Compound; Case; Theory; Remark; Result
H at the asymmetric grain boundary (Σ75, 52.2°, (3 4̄ 0)/(2 1̄1 10)) in face-centered cubic Ir; lowest-energy structure located, 3.61 solutes per nm²; PBEsol + spin-orbit coupling + Landauer transport; the same calculation in r2SCAN missed its lab check on pure metals' clean boundaries; "solute-induced increase in specific grain boundary resistance 0.002 fΩ m²; resistance-area product 0.614 fΩ m²; mean electron reflectance with the (3 4̄ 0) grain as the incident side 54.6 %; mean electron reflectance with the (2 1̄1 10) grain as the incident side 54.0 %; G/A (Landauer) 0.8845 ×10¹⁵ S/m²"
H at the Σ3 (111)[11̄0] STGB in bcc W; interstitial impurity, 1.44 impurity atoms per nm²; LAK + Landauer transport; "the same calculation in r2SCAN missed its lab check on pure metals' clean boundaries; may not be converged"; "solute-induced increase in specific grain boundary resistance 0.070 fΩ m²; resistance-area product 1.74 fΩ m²; electron reflection coefficient R (mean) 56.2 %; G/A (Landauer) 0.3229 ×10¹⁵ S/m²"
Al solute at the bcc Mo Σ17(530)[001] STGB; sitting substitutionally on Mo positions, solute excess counted as 3.46 solute atoms per nm²; LAK + Landauer transport; "the same calculation in r2SCAN missed its lab check on pure metals' clean boundaries; may not be converged"; "solute-induced increase in specific grain boundary resistance 0.255 fΩ m²; resistance-area product 1.19 fΩ m²; electron reflection coefficient R (mean) 58.0 %; G/A (Landauer) 0.4863 ×10¹⁵ S/m²"